crystal	space group	case	theory	remark	result
IrLaSi	P213, #198	geometry optimized at the r²SCAN level	PBEsol + Boltzmann transport with a constant mean free path	the same calculation in r2SCAN missed its lab check	low-field Hall coefficient R_0 at T = 295 K 8.43 ×10⁻¹⁰ m³/C
Al3Zr5C	P63/mcm, #193	geometry optimized at the r²SCAN level	HSE06 + Boltzmann transport with a constant relaxation time	the same calculation in r2SCAN missed its lab check on Hall coefficients for a constant mean free path; so anisotropic that a polycrystal's value can lie far from the mean	weak-field ordinary Hall coefficient at 295 K with the magnetic field along the a axis -4.89 ×10⁻¹⁰ m³/C; R_H (ordinary, B → 0, B ∥ c, T = 295 K, negative if electron-like) 16.7 ×10⁻¹⁰ m³/C; ordinary Hall effect (OHE) coefficient averaged over orientations at 295 K (weak field, negative for electrons) 2.32 ×10⁻¹⁰ m³/C
Cu3Au-type Ir3Ti	-	geometry optimized at the r²SCAN level	PBEsol + Boltzmann transport with a constant relaxation time	the same calculation in r2SCAN missed its lab check on Hall coefficients for a constant mean free path	low-field Hall coefficient R_0 at T = 295 K 1.94 ×10⁻¹⁰ m³/C
1T-titanium diselenide	-	geometry optimized at the r²SCAN level	r2SCAN with spin–orbit coupling + Boltzmann transport with a constant mean free path	the same calculation in r2SCAN missed its lab check; without dispersion, so weakly bound layers or chains may lie too far apart; it has a gap, or nearly one, in some functional, so may be no metal; the lattice has imaginary phonons at 295 K in one or more functionals; the mean Hall coefficient's sign depends on the scattering that is assumed; so anisotropic that a polycrystal's value can lie far from the mean	weak-field ordinary Hall coefficient at 295 K with the magnetic field along the a axis -114 ×10⁻¹⁰ m³/C; R_H (ordinary, B → 0, B ∥ c, T = 295 K, negative if electron-like) 31.0 ×10⁻¹⁰ m³/C; ordinary Hall effect (OHE) coefficient averaged over orientations at 295 K (weak field, negative for electrons) -65.8 ×10⁻¹⁰ m³/C
Ba5Al5Sn	P-6m2	r2SCAN structure	HSE06 + Boltzmann transport with a constant relaxation time	the same calculation in r2SCAN missed its lab check on Hall coefficients for a constant mean free path	weak-field ordinary Hall coefficient at 295 K with the magnetic field along the a axis 9.32 ×10⁻¹⁰ m³/C; R_H (ordinary, B → 0, B ∥ c, T = 295 K, negative if electron-like) -14.4 ×10⁻¹⁰ m³/C; ordinary Hall effect (OHE) coefficient averaged over orientations at 295 K (weak field, negative for electrons) 1.42 ×10⁻¹⁰ m³/C
D019 MoRh3	P63/mmc	r2SCAN structure	r2SCAN + Boltzmann transport with a constant relaxation time	this method missed its lab check on Hall coefficients for a constant mean free path	weak-field ordinary Hall coefficient at 295 K with the magnetic field along the a axis 3.10 ×10⁻¹⁰ m³/C; R_H (ordinary, B → 0, B ∥ c, T = 295 K, negative if electron-like) 6.58 ×10⁻¹⁰ m³/C; ordinary Hall effect (OHE) coefficient averaged over orientations at 295 K (weak field, negative for electrons) 4.26 ×10⁻¹⁰ m³/C
Au7K4Ge2	R-3m, #166	geometry optimized at the r²SCAN level	HSE06 + Boltzmann transport with a constant mean free path	the same calculation in r2SCAN missed its lab check	weak-field ordinary Hall coefficient at 295 K with the magnetic field along the a axis -4.00 ×10⁻¹⁰ m³/C; R_H (ordinary, B → 0, B ∥ c, T = 295 K, negative if electron-like) -30.0 ×10⁻¹⁰ m³/C; ordinary Hall effect (OHE) coefficient averaged over orientations at 295 K (weak field, negative for electrons) -12.7 ×10⁻¹⁰ m³/C
Nb2CS2	R-3m	r2SCAN structure	r2SCAN + Boltzmann transport with a constant relaxation time	this method missed its lab check on Hall coefficients for a constant mean free path; without dispersion, so weakly bound layers or chains may lie too far apart; the mean Hall coefficient's sign depends on the scattering that is assumed; so anisotropic that a polycrystal's value can lie far from the mean	weak-field ordinary Hall coefficient at 295 K with the magnetic field along the a axis 1.66 ×10⁻¹⁰ m³/C; R_H (ordinary, B → 0, B ∥ c, T = 295 K, negative if electron-like) -2.65 ×10⁻¹⁰ m³/C; ordinary Hall effect (OHE) coefficient averaged over orientations at 295 K (weak field, negative for electrons) 0.219 ×10⁻¹⁰ m³/C
MgLaSi2	I41/amd, #141	geometry optimized at the r²SCAN level	r2SCAN with spin–orbit coupling + Boltzmann transport with a constant mean free path	the same calculation in r2SCAN missed its lab check; so anisotropic that a polycrystal's value can lie far from the mean	weak-field ordinary Hall coefficient at 295 K with the magnetic field along the a axis -2.42 ×10⁻¹⁰ m³/C; R_H (ordinary, B → 0, B ∥ c, T = 295 K, negative if electron-like) -3.14 ×10⁻¹⁰ m³/C; ordinary Hall effect (OHE) coefficient averaged over orientations at 295 K (weak field, negative for electrons) -2.66 ×10⁻¹⁰ m³/C
Zn7Mo	Fm-3m, #225	geometry optimized at the r²SCAN level	r2SCAN with spin–orbit coupling + Boltzmann transport with a constant relaxation time	the same calculation in r2SCAN missed its lab check on Hall coefficients for a constant mean free path	low-field Hall coefficient R_0 at T = 295 K -5.98 ×10⁻¹⁰ m³/C
Ag4SrSb2	R-3m, #166	geometry optimized at the r²SCAN level	r2SCAN with spin–orbit coupling + Boltzmann transport with a constant mean free path	the same calculation in r2SCAN missed its lab check; the mean Hall coefficient's sign depends on the scattering that is assumed	weak-field ordinary Hall coefficient at 295 K with the magnetic field along the a axis -41.2 ×10⁻¹⁰ m³/C; R_H (ordinary, B → 0, B ∥ c, T = 295 K, negative if electron-like) 36.0 ×10⁻¹⁰ m³/C; ordinary Hall effect (OHE) coefficient averaged over orientations at 295 K (weak field, negative for electrons) -15.5 ×10⁻¹⁰ m³/C
Rh7La2	R-3m, #166	geometry optimized at the r²SCAN level	PBEsol + Boltzmann transport with a constant relaxation time	the same calculation in r2SCAN missed its lab check on Hall coefficients for a constant mean free path; so anisotropic that a polycrystal's value can lie far from the mean	weak-field ordinary Hall coefficient at 295 K with the magnetic field along the a axis 0.838 ×10⁻¹⁰ m³/C; R_H (ordinary, B → 0, B ∥ c, T = 295 K, negative if electron-like) 2.00 ×10⁻¹⁰ m³/C; ordinary Hall effect (OHE) coefficient averaged over orientations at 295 K (weak field, negative for electrons) 1.23 ×10⁻¹⁰ m³/C